* GeC2O4 (C2/c, no. 15): rVV10 calculated E_gap 2.63 eV
* PbSnBe2Sb4 (I-4, no. 82): HSE calculated E_gap 0.00 eV
* KMg4P3 (R-3m): mTASK calculated E_gap 2.48 eV
* ZnCdO2 (P-4m2, no. 115): PBEsol0+SOC calculated E_gap 2.02 eV
* InTaSeCl4 (C2, no. 5): DD-r2SCANH calculated E_gap 3.02 eV
* Cd2Cs2SPo2 (C2/m, no. 12), +3% uniaxial strain along [001], other dimensions held: HSE calculated E_gap 1.68 eV
* SnBa2F8 (C2/m, no. 12): HSE calculated E_gap 6.73 eV
* InCl (P63/mmc, no. 194): M08-HX calculated E_gap 4.17 eV
* Nb2O5 (C2/m, no. 12): GGA-PBEsol calculated E_gap 2.62 eV; vs expt.: Nb2O5 (amorphous): band gap 3.4 eV
* ZnMg3O4 (Cmmm, no. 65), +3.6% biaxial strain in the (001) plane: SCAN0 calculated E_gap 5.86 eV
* AlSb (F-43m, no. 216): GGA-PBEsol calculated E_gap 1.14 eV; vs expt.: band gap 1.6 eV (300 K)
* ZnCdMgSe3 (Imm2, no. 44): HISS+SOC calculated E_gap 2.60 eV
* Al2InScN4 (R3m, no. 160), +1.5% biaxial strain in the (0001) plane: revTPSS calculated E_gap 1.60 eV
* HfTaB4 (Pmmm): optB88-vdW calculated E_gap 0.00 eV
* ZnMoN2 (P63mc): WC calculated E_gap 0.00 eV
* Rh3PtAl4 (Pmmm): HSE12s calculated E_gap 0.00 eV